DFT results

[MS-PBEl] Au5CuBi in P4/mmm, Ag substituting for Bi, 1 in 4 (remark: doubtful: it includes the strain energy of another functional's geometry): energy of substitution = 0.2 eV
[DFT (PBEsol)] Pt2Si3 in P63/mmc, Pb substituting for Pt, 1 in 12: energy of substitution = 4.0 eV
[SG4] ZrCuGeAs in P4/nmm, point defect Ag_Cu, 1 in every 8 substituted (remark: doubtful: it includes the strain energy of another functional's geometry): energy of substitution = 0.6 eV
[r2SCAN meta-GGA] ScCuZrSe₄ in Imma, point defect Y_Sc, 1 in every 4 substituted: energy of substitution = -0.3 eV
[r2SCAN meta-GGA] SnSi₄C₃Ge₂ in P3m1, point defect P_C (next to 1 Si), 1 in every 9 substituted: energy of substitution = 0.8 eV
[r²SCAN+SOC] Hf₂Ni₉As in P4/mmm, point defect Bi_As, 1 in every 4 substituted (remark: doubtful: it includes the strain energy of another functional's geometry): energy of substitution = 1.7 eV
[DFT-LDA] L12 PtCu₃, point defect Sb_Cu, 1 in every 24 substituted (remark: doubtful: it includes the strain energy of another functional's geometry): energy of substitution = -0.4 eV
[MACE-MPA-0 (machine-learned potential)] CsHg2InSe4 in I222, S substituting for Se, 1 in 16: energy of substitution = 0.1 eV